Simulation summary

crystal	symmetry	functional	result
monoclinic C₄H₉ClO₂S	P2₁/c	r²SCAN+rVV10 shifted to the HSE06 gap	refractive index n along [100] at λ = 589 nm 1.62; refractive index n for 589 nm light polarised normal to (001) 1.70; refractive index along the b axis at 589 nm 1.70
TlCoInCl6	C2	r²SCAN+U+rVV10 shifted to the HSE06 gap	refractive index n along [100] at λ = 589 nm 1.87; refractive index along the b axis at 589 nm 1.88; refractive index along the c axis at 589 nm 1.89
AgHIBr	R3m	r²SCAN+rVV10 shifted to the HSE06 gap	ordinary refractive index at 589 nm 1.96; refractive index along the c axis at 589 nm 2.14
KCu2TcCl8	P-1	r²SCAN+rVV10 shifted to the HSE06 gap	n(589 nm) at 9° from the b axis 2.01; refractive index at 589 nm nearly normal to the ab plane 2.09; refractive index for 589 nm light polarised at an angle of 7° to the a-axis 2.46